Computed values

ZnBe7O8 in C2, monoclinic / r²SCAN / formation energy -2.76 eV/atom